When CuMn2O3 (Immm, no. 71) is calculated with r2SCAN, the volumetric mass density is 5.97 g/cm3, the energy relative to the most stable decomposition products is 223 meV per atom, the E_coh per atom is 4.65 eV/atom and the electronic density of states at the Fermi level N(EF) is 0.24 per eV per atom.
We ran r2SCAN on NiRuO3(OH) (Cc) and found that its volumetric mass density is 5.95 g/cm3, its energy relative to the most stable decomposition products is -5 meV per atom and its E_coh per atom is 4.65 eV/atom.
We ran r²SCAN+U on CrF3 (Pm-3m, no. 221) and found that its volumetric mass density is 3.27 g/cm3 and its energy relative to the most stable decomposition products is 34 meV per atom. Experiment gives CrF3 (rhombohedral, R-3c) a density of 3.8 g/cm³.
We ran r2SCAN on Na3CaZnFe3O8 (P-4, no. 81) and found that its volumetric mass density is 3.62 g/cm3, its energy relative to the most stable decomposition products is 52 meV per atom and its E_coh per atom is 4.62 eV/atom.
We ran PBE on YMg7 (Cmcm) and found that its volumetric mass density is 2.23 g/cm3, its energy relative to the most stable decomposition products is -4 meV per atom, its E_coh per atom is 1.88 eV/atom and its electronic density of states at the Fermi level N(EF) is 0.57 per eV per atom.
When Mn2MoO6 (P42/mnm, no. 136) is calculated with r²SCAN+U, the volumetric mass density is 5.39 g/cm3, the energy relative to the most stable decomposition products is 41 meV per atom and the electronic density of states at the Fermi level N(EF) is 0.18 per eV per atom.
When CuHgSI (Pna21, no. 33) is calculated with PBE, the volumetric mass density is 6.42 g/cm3, the energy relative to the most stable decomposition products is 17 meV per atom and the E_coh per atom is 2.24 eV/atom. Measurements on CuHgSI (orthorhombic, low-temperature) find a density of 6.71 g/cm³.
When YAg2BS4 (I-42m, no. 121) is calculated with r2SCAN, the volumetric mass density is 4.89 g/cm3, the energy relative to the most stable decomposition products is 86 meV per atom and the E_coh per atom is 4.37 eV/atom.